{"compound": "La(001) on top of Ti-terminated Mn5Si3-structured Ti5Si3(10−11)", "method": "r2SCAN+rVV10", "work of separation [J/m^2]": 2.58, "work of adhesion W_ad (at most 2γ_metal) [J/m^2]": 1.68, "Young's contact angle [deg]": 0, "interfacial separation [Å]": 1.88}
{"compound": "P63/mmc Sm(0001) on F-43m ZnTe(110)", "method": "r2SCAN+rVV10", "remark": "this method failed a lab check: work of separation", "work of separation [J/m^2]": 1.75}
{"compound": "Hf(10-10)/Se(10-10) junction", "method": "r2SCAN+rVV10", "minimum interfacial distance [Å]": 2.52, "interface dipole potential step ΔV [eV]": -1.02}
{"compound": "F-43m InSb(110) on Pnma SrZrO3(001)", "method": "r2SCAN+rVV10", "work of separation [J/m^2]": 0.75, "minimum interfacial distance [Å]": 2.15, "interface dipole potential step ΔV [eV]": 0.83}
{"compound": "TiN on ZnSe(001)", "method": "r2SCAN", "interfacial energy σ [J/m^2]": 1.23}
{"compound": "HfZr/amorphous SiO2 gate stack", "method": "r2SCAN with HSE06 band edges", "remark": "a learned potential made the glass; doubtful", "hole injection barrier [eV]": 5.706}
{"compound": "amorphous Ta0.8Ti0.2O2.06N0.23 on top of 4H-SiC", "method": "r2SCAN with hybrid band edges", "remark": "a learned potential made the glass; this method failed a lab check: barrier for electrons", "electron injection barrier [eV]": 0.004}
{"compound": "CdSr/amorphous ZrO2 gate stack", "method": "r2SCAN with HSE06 band edges", "remark": "a learned potential made the glass; doubtful", "hole injection barrier [eV]": 4.356}